With PBE0-D3(BJ)//ωB97X-D3(BJ), we obtain for gaseous Ni(N2) (name: (dinitrogen)nickel) (remark: not checked against measurements) a vertical ionization energy of 7.05 eV and an adiabatic ionization energy of 6.88 eV.
Calculations on gaseous As(OEt)2 (name: diethoxoarsenic) with PBE0-D3(BJ)//ωB97X-D3(BJ) (remark: not checked against measurements) yield a vertical ionization energy of 7.66 eV, an adiabatic ionization energy of 6.78 eV, a vertical electron affinity of 0.56 eV, an adiabatic electron affinity of 0.91 eV and an anion vertical detachment energy of 1.14 eV.
Calculations on gaseous SeCl (name: selenium monochloride) with ωB97M-V//ωB97X-D3(BJ) (remark: not checked against measurements) yield a vertical ionization energy of 9.42 eV, an adiabatic ionization energy of 9.33 eV, a vertical electron affinity of 2.25 eV and an anion vertical detachment energy of 2.49 eV.
With PBE0-D3(BJ)//ωB97X-D3(BJ), we obtain for gaseous BCl2(dmp) (name: dichloro(3-dimethylaminopropyl)borane) (remark: not checked against measurements) a vertical ionization energy of 9.35 eV and an adiabatic ionization energy of 8.61 eV.
With PBE0-D3(BJ)//ωB97X-D3(BJ), we obtain for gaseous Mn(CO)3 (name: tricarbonylmanganese) (remark: not checked against measurements) a vertical ionization energy of 7.09 eV and a vertical electron affinity of 1.10 eV.
Calculations on gaseous SiMe2I2 (name: diiododimethylsilane) with PBE0-D3(BJ)//ωB97X-D3(BJ) (remark: not checked against measurements) yield a vertical ionization energy of 8.92 eV, an adiabatic ionization energy (the cation is rearranged) of 8.66 eV, an adiabatic electron affinity of 0.83 eV and an anion vertical detachment energy of 2.22 eV.
Calculations on gaseous InH3(PMe3) (name: trihydrido(trimethylphosphine)indium) with PBE0-D3(BJ)//ωB97X-D3(BJ) (remark: not checked against measurements) yield a vertical ionization energy of 9.01 eV and an adiabatic ionization energy (the cation is in loosely held pieces) of 6.76 eV.
With r2SCAN-D4//ωB97X-D3(BJ), we obtain for gaseous IrH(PF3) (name: hydrido(trifluorophosphine)iridium) (remark: not checked against measurements) a vertical ionization energy of 8.16 eV, an adiabatic ionization energy of 7.95 eV, a vertical electron affinity of 1.16 eV and an anion vertical detachment energy of 2.97 eV.
With ωB97M-V//ωB97X-D3(BJ), we obtain for gaseous SiCl3(NEt2) (name: trichloro(diethylamino)silane) (remark: not checked against measurements) a vertical ionization energy of 8.90 eV, an adiabatic ionization energy of 8.37 eV, an adiabatic electron affinity of 0.17 eV and an anion vertical detachment energy of 2.30 eV.
With CCSD(T)//ωB97X-D3(BJ), we obtain for gaseous AlH(OSiH3) (name: hydrido(siloxo)aluminium) (remark: not checked against measurements) a vertical ionization energy of 7.88 eV, an adiabatic ionization energy of 6.96 eV, a vertical electron affinity of 0.99 eV, an adiabatic electron affinity of 1.37 eV and an anion vertical detachment energy of 1.88 eV.
Calculations on gaseous WOCl4(OH2) (name: aquatetrachlorooxotungsten) with r2SCAN-D4//ωB97X-D3(BJ) (remark: not checked against measurements) yield a vertical ionization energy of 10.21 eV, an adiabatic ionization energy of 9.80 eV, a vertical electron affinity of 2.85 eV, an adiabatic electron affinity of 3.19 eV and an anion vertical detachment energy of 3.42 eV.
With r2SCAN-D4//ωB97X-D3(BJ), we obtain for gaseous FeF (name: iron monofluoride) (remark: not checked against measurements; a ground state's spin is unsure) a vertical ionization energy of 8.44 eV, an adiabatic ionization energy of 8.31 eV, a vertical electron affinity of 1.38 eV and an adiabatic electron affinity of 1.39 eV.
With ωB97M-V//ωB97X-D3(BJ), we obtain for gaseous AlCl(NH3) (name: amminechloroaluminium) (remark: not checked against measurements) a vertical ionization energy of 7.76 eV and an adiabatic ionization energy of 7.34 eV.
With ωB97M-V//ωB97X-D3(BJ), we obtain for gaseous AsH2(OiPr) (name: isopropoxyarsine) (remark: not checked against measurements) a vertical ionization energy of 9.93 eV.
With r2SCAN-D4//ωB97X-D3(BJ), we obtain for gaseous InBr3(NCMe) (name: (acetonitrile)tribromoindium) (remark: not checked against measurements) a vertical ionization energy of 9.16 eV, an adiabatic ionization energy of 8.95 eV, a vertical electron affinity of 0.43 eV, an adiabatic electron affinity (the anion is in loosely held pieces) of 2.14 eV and an anion vertical detachment energy (the anion is in loosely held pieces) of 3.82 eV.
Calculations on gaseous HfF(NH3) (name: amminefluorohafnium) with r2SCAN-D4//ωB97X-D3(BJ) (remark: not checked against measurements) yield a vertical ionization energy of 5.85 eV, an adiabatic ionization energy of 5.80 eV and a vertical electron affinity of 0.18 eV.
With r2SCAN-D4//ωB97X-D3(BJ), we obtain for gaseous SiMe3(nPr) (name: trimethyl(propyl)silane) (remark: not checked against measurements) a vertical ionization energy of 9.37 eV and an adiabatic ionization energy of 8.50 eV.
Calculations on gaseous ClCN (name: cyanogen chloride) with r2SCAN-D4//ωB97X-D3(BJ) (remark: this method's mean absolute error is over its lab check's limit) yield a vertical ionization energy of 12.18 eV and an adiabatic electron affinity of 1.06 eV.
Calculations on gaseous SnH3(SH) (name: trihydrido(sulfanyl)tin) with r2SCAN-D4//ωB97X-D3(BJ) (remark: not checked against measurements) yield a vertical ionization energy of 9.41 eV, an adiabatic ionization energy of 9.15 eV, an adiabatic electron affinity of 0.46 eV and an anion vertical detachment energy of 1.71 eV.
With B2GP-PLYP-D3(BJ)//ωB97X-D3(BJ), we obtain for gaseous SiF2(NiPr2) (name: (diisopropylamido)difluorosilicon) (remark: not checked against measurements) a vertical ionization energy of 7.78 eV, an adiabatic ionization energy of 6.77 eV, a vertical electron affinity of 0.71 eV, an adiabatic electron affinity of 1.64 eV and an anion vertical detachment energy of 2.50 eV.
Calculations on gaseous TiCl(OMe) (name: chloro(methoxo)titanium) with B2GP-PLYP-D3(BJ)//ωB97X-D3(BJ) (remark: not checked against measurements) yield a vertical ionization energy of 7.36 eV and an adiabatic ionization energy of 7.12 eV.
Calculations on gaseous Co(NH2)2 (name: diamidocobalt) with r2SCAN-D4//ωB97X-D3(BJ) (remark: not checked against measurements) yield a vertical ionization energy of 7.81 eV, an adiabatic ionization energy of 7.58 eV, an adiabatic electron affinity of 1.02 eV and an anion vertical detachment energy of 1.22 eV.
Calculations on gaseous MnMe(CO)4 (name: tetracarbonyl(methyl)manganese) with PBE0-D3(BJ)//ωB97X-D3(BJ) (remark: not checked against measurements) yield a vertical ionization energy of 8.48 eV, a vertical electron affinity of 1.76 eV, an adiabatic electron affinity of 2.11 eV and an anion vertical detachment energy of 2.46 eV.
Calculations on gaseous Sn(tBu) (name: (tert-butyl)tin) with PBE0-D3(BJ)//ωB97X-D3(BJ) (remark: not checked against measurements) yield a vertical ionization energy of 6.58 eV, an adiabatic ionization energy of 6.48 eV, a vertical electron affinity of 0.99 eV, an adiabatic electron affinity of 1.11 eV and an anion vertical detachment energy of 1.12 eV.
Calculations on gaseous IrO2Cl2 (name: dichlorodioxoiridium) with ωB97M-V//ωB97X-D3(BJ) (remark: not checked against measurements; unsure, as CCSD(T) disagrees; the double hybrid and the other functionals disagree) yield a vertical ionization energy of 10.28 eV.
Calculations on gaseous Ta(OEt)5 (name: pentaethoxotantalum) with B2GP-PLYP-D3(BJ)//ωB97X-D3(BJ) (remark: not checked against measurements) yield a vertical ionization energy of 9.57 eV and an adiabatic ionization energy of 8.08 eV.
Calculations on gaseous CoCp(N2) (name: (cyclopentadienyl)(dinitrogen)cobalt) with ωB97M-V//ωB97X-D3(BJ) yield a vertical ionization energy of 6.95 eV.
Calculations on gaseous SiMe2(NH2) (name: amidodimethylsilicon) with r2SCAN-D4//ωB97X-D3(BJ) (remark: not checked against measurements) yield a vertical ionization energy of 6.84 eV, an adiabatic ionization energy of 5.78 eV, a vertical electron affinity of -0.03 eV, an adiabatic electron affinity of 0.57 eV and an anion vertical detachment energy of 1.31 eV.
With CCSD(T)//ωB97X-D3(BJ), we obtain for gaseous TeBr(NH2) (name: amidobromotellurium) (remark: not checked against measurements) a vertical ionization energy of 8.47 eV, an adiabatic ionization energy of 8.29 eV, a vertical electron affinity of 0.30 eV, an adiabatic electron affinity of 1.53 eV and an anion vertical detachment energy of 2.53 eV.
With B2GP-PLYP-D3(BJ)//ωB97X-D3(BJ), we obtain for gaseous S(OMe)2 (name: dimethoxosulfur) (remark: not checked against measurements) a vertical ionization energy of 8.65 eV, an adiabatic ionization energy of 8.06 eV, an adiabatic electron affinity of 0.14 eV and an anion vertical detachment energy of 2.38 eV.
With r2SCAN-D4//ωB97X-D3(BJ), we obtain for gaseous Ge(OH)(Me-amd) (name: (N,N'-dimethylacetamidinato)(hydroxo)germanium) (remark: not checked against measurements) a vertical ionization energy of 7.88 eV, an adiabatic ionization energy of 7.39 eV, an adiabatic electron affinity (the anion is rearranged) of 0.14 eV and an anion vertical detachment energy (the anion is rearranged) of 1.08 eV.
Calculations on gaseous AlF2(NH2) (name: amidodifluoroaluminium) with CCSD(T)//ωB97X-D3(BJ) yield a vertical ionization energy of 10.82 eV.